Simulation summary

formula, space group, functional, mass loss as H2 in the first decomposition step [%]
Ca2RuH4, Cmcm, r2SCAN meta-GGA, 2.18
Rb2SrBe2H8, "R-3m, #166", r2SCAN meta-GGA, 0.71
Na2NbH6, "P-62m, #189", r2SCAN meta-GGA, 0.70